{"compound": "Hf₄N₅", "space_group": "I4/m, #87", "system": "temperature: 1600", "method": "PET-MAD, by classical dynamics at 300 K", "linear thermal expansion at 300 K in dynamics under a universal potential [10⁻⁶/K]": 8.7}
{"compound": "Zr₇B₁₀N₂", "space_group": "R-3m, #166", "system": "temperature: 1200", "method": "PET-MAD, by classical dynamics at 300 K", "linear thermal expansion at 300 K in dynamics under a universal potential [10⁻⁶/K]": 7.7}